C2H4N2Se2 (P2_1/c); vdW-DF-cx (remark: doubtful: it includes the strain energy of another functional's geometry); formation energy 0.12 eV/atom
RbKMg2BiSb (Aem2); optPBE-vdW; formation energy -0.59 eV/atom
gold tantalum bromide AuTaBr6 (R-3); HSE (remark: doubtful: it includes the strain energy of another functional's geometry); formation energy -0.76 eV/atom
Mg3Y3PtCoAl (P-6); DFT-LDA (remark: doubtful: it includes the strain energy of another functional's geometry); formation energy -0.42 eV/atom
Ni3Ga (I4/mmm); SCAN (remark: doubtful: it includes the strain energy of another functional's geometry); formation energy -0.25 eV/atom
vanadium tin oxide V3SnO8 (P2); GGA-PBEsol; formation energy -2.25 eV/atom
titanium niobium aluminum carbide TiNb2AlC2 (P6_3/mmc); GGA-PBEsol; formation energy -0.74 eV/atom
Sr-Au-Bi compound Sr2Au2Bi (Cmmm); GGA-PBEsol; formation energy -0.79 eV/atom
Hg7S2Se2Te3 (R3m); r2SCAN-L (remark: doubtful: it includes the strain energy of another functional's geometry); formation energy -0.12 eV/atom
yttrium indium nitride Y3In2N5 (Immm); rSCAN (remark: doubtful: it includes the strain energy of another functional's geometry); formation energy -1.17 eV/atom
Ti-Co-Cu compound Ti3Co2Cu2 (I4/mmm); AM05 (remark: doubtful: it includes the strain energy of another functional's geometry); formation energy -0.15 eV/atom
lead tin zinc telluride Pb5SnZnTe7 (R3m); r²SCAN; formation energy -0.42 eV/atom
TiP-type HfAs (P6_3/mmc); GGA-PBEsol; formation energy -1.05 eV/atom
Ta-Ni compound Ta5Ni (C2/m); r²SCAN; formation energy -0.02 eV/atom
hafnium molybdenum nitride Hf3Mo4N7 (C2/m); HSE; formation energy -0.86 eV/atom
thoreaulite (Ta2SnO6); GGA-PBEsol; formation energy -2.56 eV/atom
Ta2SnS6 (P-1); rVV10; formation energy -0.91 eV/atom
SnSbO4 (I-4m2); r²SCAN; formation energy -1.54 eV/atom
ordered Zn0.8Hg0.2S0.4Te0.6 (Cm); PBEsol+D3 (remark: doubtful: it includes the strain energy of another functional's geometry); formation energy -0.43 eV/atom
AgSc4AlSe8 (P-42m); HSE (remark: doubtful: it includes the strain energy of another functional's geometry); formation energy -1.37 eV/atom
cobalt copper arsenide CoCuAs (F-43m); HSE (remark: doubtful: it includes the strain energy of another functional's geometry); formation energy 0.29 eV/atom
calcium indium lead chloride CaIn2PbCl6 (R3); MS2 (remark: doubtful: it includes the strain energy of another functional's geometry); formation energy -1.41 eV/atom
chromium cobalt germanide CrCo2Ge (P4/mmm); MS-B86bl (remark: doubtful: it includes the strain energy of another functional's geometry); formation energy -0.15 eV/atom
yttrium titanium aluminum oxide Y3TiAl2O9 (P-3m1); r²SCAN; formation energy -3.46 eV/atom